Calculated properties

1. Ag2Cu3 (Fmmm, No. 69): GGA-PBEsol N(E) within ~0.4 eV of EF 0.277 states/eV per atom
2. beta-As2Te3 (R-3m), Mn substituting for As, 1 in 14: r²SCAN net spin magnetic moment per cell 4 μ_B, maximum spin magnetic moment on a single atom 4.176 μ_B
3. Zr3NbCu2 (P4/mmm, No. 123): GGA-PBEsol cell volume per atom 17.8 Å^3/atom
4. Ba3CaRh2O9 (P-3m1, No. 164), O-site C (next to 1 Rh), 1 in 18: HSE (remark: doubtful: the cells may be in different spin or electronic states, so their differences needn't come from the stated change) substitutional energy 4.45 eV
5. WVO4 (110) (I41md, No. 109), 9.4 Å film: HSE (remark: doubtful) calculated bandgap energy 0.92 eV
6. Ti3Cu2Al4 (001) (C2/m, No. 12), 13.5 Å film: optB88-vdW electron work function 4.44 eV
7. Ag2PdSn (11-20) (P-6m2, No. 187), 7.5 Å film: HSE (remark: doubtful: it includes the strain energy of another functional's geometry) surface energy σ 0.58 J/m2
8. BaAuSb (P63/mmc), neutral Au-on-Sb antisite, 24-atom cell, from the pure elements: GGA-PBEsol E_f 1.07 eV